Calculated properties

r2SCAN meta-GGA gives a Zn atom (bonded to 4 O; 2.55 Å from the defect) at an O vacancy holding one H (charge +1; as H on metal; the missing O was bonded to 3 Ga; nearest metals Ga at 1.6 Å, Ga at 2.1 Å, Ga at 2.7 Å, Ga at 2.8 Å and In at 3.3 Å) in amorphous InGaZnO4 (cooled at 3 K/ps) (remark: not checked against measurements; a learned potential made the glass; includes a lasting rearrangement of the glass; without the cell's charged background, about 0.2 eV higher per unit of positive charge; with the core hole its sign may differ) an initial-state Zn 1s core-level binding energy shift relative to the Zn average in the defect-free film of -0.45 eV and a Zn 1s binding energy shift in the initial-state approximation, relative to the same atom without the defect of 0.13 eV.
r2SCAN meta-GGA predicts that a Zn atom (bonded to 4 O; 3.99 Å from the defect) at an O vacancy (charge 0; the missing O was bonded to 3 Ga; nearest metals Ga at 1.6 Å, Ga at 1.6 Å, Ga at 2.4 Å, Ga at 3.2 Å and Zn at 3.4 Å) in amorphous InGaZnO_x (In/Ga/Zn molar ratio 1/2/1) (remark: not checked against measurements; a learned potential made the glass; with the core hole its sign may differ) has an initial-state Zn 1s core-level binding energy shift relative to the Zn average in the defect-free film of 0.08 eV and a Zn 1s binding energy shift in the initial-state approximation, relative to the same atom without the defect of 0.03 eV.
r2SCAN meta-GGA predicts that a Zn atom (neighbours O at 1.83, 1.85 and 1.99 Å; nearest metal Ga at 2.75 Å; 2.39 Å from the defect) at an O vacancy (charge +2; the missing O was bonded to 1 Ga and 2 Zn; nearest metals Zn at 2.4 Å, Zn at 2.5 Å, Ga at 3.0 Å, Zn at 3.6 Å and Zn at 3.6 Å) in amorphous InGaZnO_x (In/Ga/Zn molar ratio 1/1/2) (remark: not checked against measurements; a learned potential made the glass; without the cell's charged background, about 0.2 eV higher per unit of positive charge; with the core hole its sign may differ) has an initial-state Zn 1s core-level binding energy shift relative to the Zn average in the defect-free film of 1.05 eV and a Zn 1s binding energy shift in the initial-state approximation, relative to the same atom without the defect of 1.46 eV.
r2SCAN meta-GGA predicts that a Zn atom (neighbours O at 1.93, 1.95, 1.96 and 2.05 Å; nearest metal Zn at 3.02 Å; 2.3 Å from the defect) at interstitial H (charge +1; as a hydroxyl; nearest metals Zn at 2.3 Å, In at 2.6 Å, In at 2.8 Å, In at 2.9 Å and Zn at 3.2 Å) in amorphous indium zinc oxide with an atomic In:Zn ratio of 1:2 (remark: not checked against measurements; a learned potential made the glass; without the cell's charged background, about 0.2 eV higher per unit of positive charge; with the core hole its sign may differ) has an initial-state Zn 1s core-level binding energy shift relative to the Zn average in the defect-free film of -0.08 eV and a Zn 1s binding energy shift in the initial-state approximation, relative to the same atom without the defect of 0.62 eV.
r2SCAN meta-GGA gives a Zn atom (bonded to 5 O; 3.39 Å from the defect) at an O vacancy (charge +2; the missing O was bonded to 1 Ga and 3 Zn; nearest metals Zn at 1.9 Å, Zn at 2.4 Å, Ga at 2.8 Å, Zn at 3.0 Å and Zn at 3.1 Å) in amorphous InGaZnO_x (In/Ga/Zn molar ratio 1/3/6) (remark: not checked against measurements; a learned potential made the glass; without the cell's charged background, about 0.2 eV higher per unit of positive charge; with the core hole its sign may differ) an initial-state Zn 1s core-level binding energy shift relative to the Zn average in the defect-free film of 0.00 eV and a Zn 1s binding energy shift in the initial-state approximation, relative to the same atom without the defect of 0.08 eV.
r2SCAN meta-GGA predicts that a Zn atom (bonded to 4 O; 3.00 Å from the defect) at an O vacancy holding one H (charge -1; as H on metal; the missing O was bonded to 2 In and 2 Zn; nearest metals In at 1.3 Å, In at 1.7 Å, In at 2.8 Å, Zn at 3.8 Å and Ga at 3.8 Å) in amorphous InGaZnO_x (In/Ga/Zn molar ratio 3/1/2) (remark: not checked against measurements; a learned potential made the glass; metals trap two of the electrons, and in HSE06 such forms are almost never as stable as charge +1; without the cell's charged background, about 0.2 eV higher per unit of positive charge; with the core hole its sign may differ) has an initial-state Zn 1s core-level binding energy shift relative to the Zn average in the defect-free film of -0.56 eV and a Zn 1s binding energy shift in the initial-state approximation, relative to the same atom without the defect of 0.07 eV.
r2SCAN meta-GGA gives a Zn atom (bonded to 4 O; 1.86 Å from the defect) at an O vacancy (charge +2; the missing O was bonded to 4 Zn; nearest metals Zn at 1.9 Å, Zn at 2.3 Å, Zn at 2.3 Å, Zn at 2.6 Å and Zn at 3.1 Å) in amorphous indium zinc oxide with an atomic In:Zn ratio of 1:5 (remark: not checked against measurements; a learned potential made the glass; without the cell's charged background, about 0.2 eV higher per unit of positive charge; with the core hole its sign may differ) an initial-state Zn 1s core-level binding energy shift relative to the Zn average in the defect-free film of 0.29 eV and a Zn 1s binding energy shift in the initial-state approximation, relative to the same atom without the defect of 0.11 eV.
r2SCAN meta-GGA predicts that a Zn atom (bonded to 4 O; 2.90 Å from the defect) at interstitial H (charge +1; as a hydroxyl; nearest metals Zn at 2.5 Å, In at 2.6 Å, In at 2.6 Å, Zn at 2.6 Å and Zn at 2.9 Å) in amorphous In-Zn oxide (In:Zn = 1:1) (remark: not checked against measurements; a learned potential made the glass; includes a lasting rearrangement of the glass; without the cell's charged background, about 0.2 eV higher per unit of positive charge; with the core hole its sign may differ) has an initial-state Zn 1s core-level binding energy shift relative to the Zn average in the defect-free film of 0.30 eV and a Zn 1s binding energy shift in the initial-state approximation, relative to the same atom without the defect of -0.01 eV.
r2SCAN meta-GGA gives a Zn atom (neighbours O at 1.94, 1.98 and 2.01 Å; H at 1.70 Å; nearest metal Ga at 2.81 Å; 1.7 Å from the defect) at an O vacancy holding two H (charge 0; as two H on metals; the missing O was bonded to 2 Ga and 1 Zn; nearest metals Ga at 1.8 Å, Zn at 1.9 Å, Ga at 2.2 Å, Zn at 3.2 Å and Ga at 3.2 Å) in amorphous Ga-Zn oxide (Ga:Zn = 1:1) (remark: not checked against measurements; a learned potential made the glass; with the core hole its sign may differ) an initial-state Zn 1s core-level binding energy shift relative to the Zn average in the defect-free film of 0.33 eV and a Zn 1s binding energy shift in the initial-state approximation, relative to the same atom without the defect of -0.22 eV.
r2SCAN meta-GGA gives a Zn atom (bonded to 4 O; 2.16 Å from the defect) at interstitial H (charge -1; as a hydroxyl; nearest metals Zn at 2.2 Å, Zn at 2.3 Å, In at 2.5 Å, In at 2.6 Å and In at 2.6 Å) in amorphous indium zinc oxide with an atomic In:Zn ratio of 1:3 (remark: not checked against measurements; a learned potential made the glass; it may ionize in a larger cell; metals trap two of the electrons, and in HSE06 such forms are almost never as stable as charge +1; includes a lasting rearrangement of the glass; without the cell's charged background, about 0.2 eV higher per unit of positive charge; with the core hole its sign may differ) an initial-state Zn 1s core-level binding energy shift relative to the Zn average in the defect-free film of 0.12 eV and a Zn 1s binding energy shift in the initial-state approximation, relative to the same atom without the defect of 0.02 eV.
r2SCAN meta-GGA predicts that a Zn atom (neighbours O at 1.89, 1.90 and 1.95 Å; nearest metal Zn at 3.11 Å; 2.48 Å from the defect) at an O vacancy (charge +2; the missing O was bonded to 1 In and 3 Zn; nearest metals In at 1.6 Å, Zn at 2.5 Å, Zn at 2.5 Å, Zn at 2.7 Å and Ga at 3.0 Å) in amorphous InGaZnO_x (In/Ga/Zn molar ratio 1/1/4) (remark: not checked against measurements; a learned potential made the glass; without the cell's charged background, about 0.2 eV higher per unit of positive charge; with the core hole its sign may differ) has an initial-state Zn 1s core-level binding energy shift relative to the Zn average in the defect-free film of 0.76 eV and a Zn 1s binding energy shift in the initial-state approximation, relative to the same atom without the defect of 1.13 eV.
r2SCAN meta-GGA predicts that a Zn atom (bonded to 4 O; 3.45 Å from the defect) at an O vacancy (charge +2; the missing O was bonded to 1 Ga and 2 Zn; nearest metals Zn at 2.4 Å, Ga at 2.5 Å, Zn at 2.7 Å, Zn at 3.0 Å and Zn at 3.4 Å) in amorphous InGaZnO_x (In/Ga/Zn molar ratio 5/1/3) (remark: not checked against measurements; a learned potential made the glass; includes a lasting rearrangement of the glass; without the cell's charged background, about 0.2 eV higher per unit of positive charge; with the core hole its sign may differ) has an initial-state Zn 1s core-level binding energy shift relative to the Zn average in the defect-free film of -0.34 eV and a Zn 1s binding energy shift in the initial-state approximation, relative to the same atom without the defect of -0.32 eV.
r2SCAN meta-GGA gives a Zn atom (with a share of the trapped electrons; neighbours O at 1.94 and 2.00 Å; nearest metal Zn at 2.43 Å; 2.22 Å from the defect) at an O vacancy holding one H (charge -1; as H on metal; the missing O was bonded to 4 Zn; nearest metals Zn at 1.7 Å, Zn at 2.1 Å, Zn at 2.2 Å, Zn at 2.7 Å and Ga at 3.1 Å) in amorphous gallium zinc oxide with an atomic Ga:Zn ratio of 1:5 (remark: not checked against measurements; a learned potential made the glass; it may ionize in a larger cell; metals trap two of the electrons, and in HSE06 such forms are almost never as stable as charge +1; without the cell's charged background, about 0.2 eV higher per unit of positive charge; with the core hole its sign may differ) an initial-state Zn 1s core-level binding energy shift relative to the Zn average in the defect-free film of 0.47 eV and a Zn 1s binding energy shift in the initial-state approximation, relative to the same atom without the defect of -0.08 eV.
r2SCAN meta-GGA gives a Zn atom (bonded to 4 O; 3.19 Å from the defect) at an O vacancy holding one H (charge -1; as H on metal; the missing O was bonded to 1 In, 1 Ga and 1 Zn; nearest metals Zn at 1.8 Å, In at 2.3 Å, Ga at 2.8 Å, Zn at 3.2 Å and Ga at 3.5 Å) in amorphous InGaZnO_x (In/Ga/Zn molar ratio 1/3/2) (remark: not checked against measurements; a learned potential made the glass; metals trap two of the electrons, and in HSE06 such forms are almost never as stable as charge +1; includes a lasting rearrangement of the glass; without the cell's charged background, about 0.2 eV higher per unit of positive charge; with the core hole its sign may differ) an initial-state Zn 1s core-level binding energy shift relative to the Zn average in the defect-free film of 0.35 eV and a Zn 1s binding energy shift in the initial-state approximation, relative to the same atom without the defect of 0.27 eV.